DFT results

PW91 gives HfZrN2 (No. 123) (P4/mmm order with 22% unlike pairs) (remark: doubtful: it includes the strain energy of another functional's geometry) an energy relative to the P4mm ordering of 1.121 meV atom⁻¹.